{"formula": "tetragonal potassium monoferrite", "sg": "I-42d", "case": "point defect Pb(Fe), 1 in every 8 substituted", "xc": "HSE", "lattice parameter a [Å]": 5.647, "unit cell dimension c [Å]": 8.348, "⟨dNN⟩ (dopant site, 4-fold coordination) [Å]": 2.186, "relative change in mean atomic volume [%]": 4.469}
{"formula": "chalcopyrite cadmium germanium diphosphide", "case": "point defect Pb(Cd), 1 in every 10 substituted", "xc": "HSE", "lattice parameter a [Å]": 5.822, "unit cell dimension c [Å]": 10.80, "⟨dNN⟩ (dopant site, 4-fold coordination) [Å]": 2.803, "relative change in mean atomic volume [%]": 1.732}
{"formula": "HfZrAsP", "sg": "R3m", "xc": "r²SCAN", "lattice parameter a [Å]": 3.701, "unit cell dimension c [Å]": 19.29, "mass density [g/cm^3]": 8.175, "avg. NN distance rNN [Å]": 2.616, "shortest interatomic distance d_min [Å]": 2.557}
{"formula": "tetragonal CaFeC", "sg": "P4/nmm", "xc": "r²SCAN", "lattice parameter a [Å]": 3.442, "unit cell dimension c [Å]": 8.082, "mass density [g/cm^3]": 3.744, "avg. NN distance rNN [Å]": 2.233, "shortest interatomic distance d_min [Å]": 1.915}
{"formula": "tetragonal LaPd4Sn2", "sg": "P4_2/mnm", "xc": "GGA-PBEsol", "lattice parameter a [Å]": 8.001, "unit cell dimension c [Å]": 4.227, "mass density [g/cm^3]": 9.844, "avg. NN distance rNN [Å]": 2.737, "shortest interatomic distance d_min [Å]": 2.662}
{"formula": "triclinic TaWS3Se", "sg": "P1", "case": "point defect Bi(Ta) (next to 6 S), 1 in every 4 substituted", "xc": "r²SCAN+D3(BJ)", "lattice parameter a [Å]": 3.343, "cell parameter along the b axis [Å]": 5.852, "unit cell dimension c [Å]": 12.82, "⟨dNN⟩ (dopant site, 6-fold coordination) [Å]": 2.658, "relative change in mean atomic volume [%]": 4.596}
{"formula": "tetragonal Rb2NiH4", "sg": "I4/mmm", "xc": "HSE", "lattice parameter a [Å]": 6.003, "unit cell dimension c [Å]": 7.826, "mass density [g/cm^3]": 2.751, "avg. NN distance rNN [Å]": 1.939, "shortest interatomic distance d_min [Å]": 1.537}
{"formula": "Fe5Co6Al", "sg": "Immm", "xc": "GGA-PBEsol", "lattice parameter a [Å]": 3.968, "cell parameter along the b axis [Å]": 5.612, "unit cell dimension c [Å]": 11.91, "mass density [g/cm^3]": 8.265, "avg. NN distance rNN [Å]": 2.417, "shortest interatomic distance d_min [Å]": 2.413}